First-principles data

When Mn solute at the Ir Σ5(210)[001] STGB (fcc) (number of solute atoms per unit GB area = 1.21 nm⁻²) is calculated with RPBE (remark: the same calculation in r2SCAN missed its lab check; the functionals disagree on the sign), the segregation energy from its most stable site in bulk Ir (negative if bound) (most stable site) is 0.01 eV.